Computed values

* Ni2CoMn (F-43m), fixed PdCoNi2 cell: PBE mean Fermi velocity 1.587 10⁵ m/s, spin polarisation near the Fermi level -71.80 %, largest spin moment on one atom 3.285 μB
* Si: HSE06 theoretical smallest direct gap 3.327 eV; vs experiment: smallest direct gap 3.4 eV (diamond, approximate)
* Pb3ZrTi2O9 (Pmm2): PBE theoretical band gap 2.11 eV
* AlCo2Mo (P4/mmm), fixed TiCo2Al cell: r2SCAN bulk modulus 242 GPa
* BaSi2 (R-3m): LDA density of states within about 0.2 eV of the Fermi level 0.359 states/eV per atom
* ordered Ge0.25Si0.75O2 (Immm): PBE (remark: doubtful: it includes the strain energy of another functional's geometry) formation energy -2.27 eV per atom
* NbScSr4O8 (C2/m): PBE (remark: doubtful) electron effective mass 0.75 electron masses
* PbMgF6 (P4/mmm): LDA+U (remark: doubtful) density of states within about 0.2 eV of the Fermi level 0.439 states/eV per atom
* InBP2 (P3m1): MACE-MPA-0 (machine-learned potential) volume 18.3 Å³ per atom
* ZrGeO4 (P-4m2): WC theoretical smallest direct gap 0.847 eV
* Al3Ga4InN8 (Cm), +3% axial strain along [001] at fixed cross-section: PBE mean distance to the nearest neighbour 1.964 Å, shortest distance from Al to its first shell of neighbours 1.933 Å, longest distance from Al to its first shell of neighbours 1.964 Å
* MgZnO2 (R-3m), -2.4% biaxial strain in the (0001) plane, other dimensions held: rigid-ion Morse (force field) energy relative to the unstrained cell 15.60 meV/atom, mean in-plane stress, positive in tension -11.89 GPa